Computed values

The (001) surface of CsO4Br in I41/amd (11.1 Å film) was studied in HSE12s, where its electron affinity equals 2.61 eV.
Within HSE, scandium(III) telluride(001) in Fddd (6.1 Å slab) is found to have a calculated bandgap energy of 1.44 eV.
S substituting for O in CuBiO2 in Immm (1 in 16) was studied in HSE, where its calculated largest gap near E<sub>F</sub> equals 1.706 eV and its calculated highest occupied to lowest unoccupied eigenvalue gap equals 1.706 eV.
A neutral N interstitial in Y3SeS2 in P-3m1 (24-atom cell) was studied in LDA, where its D(E) averaged from about 0.4 eV below to about 0.4 eV above E<sub>F</sub> equals 0.405 states/eV per atom.